crystal, space group, method, result
monoclinic KNdO₈S₂, No. 14, r2SCAN meta-GGA, O 2p orbital occupancy per atom 4.9; centre of gravity of the occupied O 2p states with respect to the top of the valence band -2.74 eV
Rb2CoI4, P21/m, r²SCAN+U+rVV10, elastic constant C44 5.7 GPa; elastic constant C55 7.8 GPa; elastic constant C66 1.8 GPa; elastic constant C15 -5.3 GPa; elastic constant C25 0.6 GPa; elastic constant C35 3.2 GPa